RPBE run on single copper adatom on copper (111) with tin on a quarter of the top-layer lattice sites (remark: not checked against measurements; the added element's arrangement is assumed) finished: hopping diffusion barrier E_hop along the lowest-barrier direction = 0.337 eV, activation barrier for atomic exchange between the adatom and the surface layer = 0.820 eV
PBEsol run on a single Co adatom on Mo(110) (remark: the same calculation in r2SCAN+rVV10 missed its lab check on barriers; functionals disagree on its spin) finished: hopping diffusion barrier E_hop along the lowest-barrier direction = 0.538 eV